## Pt5Sn2 (P4/mmm, no. 123), Bi atom occupying a Sn lattice site (12-fold site), Bi doping level: 25%
DFT (PBEsol) results
electronic density of states near the Fermi level (within about 0.4 eV): 0.370 states/eV per atom

## SnGe3Si (Imm2)
TASK results
electronic density of states near the Fermi level (within about 0.4 eV): 0.013 states/eV per atom

## Cu6SnO8 (Fm-3m, no. 225)
DFT (LDA) results
electronic density of states near the Fermi level (within about 0.4 eV): 0.424 states/eV per atom

## RhCu2In (P4/mmm, no. 123), Hg atom occupying an In lattice site, site fraction 1/8
DFT (PBEsol) results
electronic density of states near the Fermi level (within about 0.4 eV): 0.306 states/eV per atom

## Ti2PtPdGa2 (P-6m2), Pb substituting for Ga (next to 3 Pd, 2 Pt and 6 Ti), 1 in 12
AM05 results
electronic density of states near the Fermi level (within about 0.4 eV): 0.716 states/eV per atom

## Ni2Cu3Al4In (Cm, no. 8)
HISS results
electronic density of states near the Fermi level (within about 0.4 eV): 0.214 states/eV per atom

## La2FeZnC (P4/mmm, no. 123)
DFT (LDA) results
electronic density of states near the Fermi level (within about 0.4 eV): 0.727 states/eV per atom

## FeCo2InN (P4/mmm, no. 123), P atom occupying a N lattice site, site fraction 1/6
DFT (PBEsol) results
electronic density of states near the Fermi level (within about 0.4 eV): 1.024 states/eV per atom
spin polarization P close to the Fermi level: -34.13 %
total spin magnetic moment of the cell: 17.88 μB
largest local magnetic moment (spin contribution): 1.603 μB

## RhPt4Cu7 (P-3m1, no. 164), Au atom occupying a Cu lattice site (site 4 of 4), Au doping level: 3.57%
hybrid DFT (HSE06) results
electronic density of states near the Fermi level (within about 0.4 eV): 0.378 states/eV per atom

## ScPtGa (P31m), Cd substituting for Ga, 1 in 9
hybrid DFT (HSE06) results
electronic density of states near the Fermi level (within about 0.4 eV): 0.465 states/eV per atom

## Ti2CoNiSi2 (Pmc21)
DFT (r2SCAN) results
electronic density of states near the Fermi level (within about 0.4 eV): 0.671 states/eV per atom

## TiNbO4 (Cm, no. 8)
DFT (LDA) results
electronic density of states near the Fermi level (within about 0.4 eV): 0.485 states/eV per atom